Computed values

pristine wurtzite ZnO(101̄0), ligand transfer O* + Htfac → O-H* + tfac* (tfac = trifluoroacetylacetonate), which hands tfac to a top Zn atom (originally bonded to 3 O), 1.34 nm² surface cell; r²SCAN+rVV10 (remark: not checked against measurements); E_ads before reaction (negative = bound): -1.47 eV; reaction energy relative to the separated reactants: -2.16 eV; reaction energy (from the separated reactants to the product, in the surface's lowest form found): -2.49 eV